Crystal	Theory	Shortest bond from adsorbate Ta to surface Si [Å]	Shortest bond from adsorbate Ta to surface Ta [Å]	Shortest bond from adsorbate C to surface Si [Å]	Ta-C bond length within the adsorbate [Å]	C-H bond length within the adsorbate [Å]
Ta(CH2)(ads) on TaSi2(10-12) with Si termination	rev-vdW-DF2	2.53	2.98	1.91	2.18	1.10